Computed values

Sr2MgAg3Bi4 (C222), Na substituting for Sr, 1 in 6 by r2SCAN → density of states within about 0.4 eV of the Fermi level 0.151 states/eV per atom